DFT results

NiAg3InBi (space group #156) by r2SCAN meta-GGA → volume 19.4 Å³/atom
CuGePSe (space group R3m) by SCAN → density of states within about 0.2 eV of the Fermi level 0.132 states/eV per atom
BaCrS2 (space group #129), UUDD spin arrangement by WC → largest spin moment on one atom 3.479 μB, energy relative to the parallel start 49.23 meV per Cr atom
perovskite KUO3 by HSE06 hybrid DFT → computed band gap 3.41 eV
carbon diselenide (CSe2) (space group #136) by TASK (remark: doubtful) → hole mass (harmonic mean over directions) 1.182 m_e
AgAu4PbSn2 (space group #25) by SG4 → volume 20.7 Å³/atom
spinel CoNi2O4 (space group #227) by MACE-MPA-0 (machine-learned potential) → volume 10.2 Å³/atom
YNi7Al4 (space group Pm) by HSE06 hybrid DFT → computed band gap 0.00 eV
GeCl3F3Si (space group #12), under 2 GPa by r2SCAN+rVV10+SOC → volume 19.9 Å³/atom
zincblende beryllium telluride, under biaxial strain of +0.8% in the (111) plane by HLE17 → hole mass (harmonic mean over directions) 0.364 m_e
NbMo2Pt2Ge6 (space group #8) by optB88-vdW → computed band gap 0.00 eV
Pd3Nb2S8 (space group #164) by rVV10 (remark: without LO-TO splitting) → top optical phonon 477 cm-1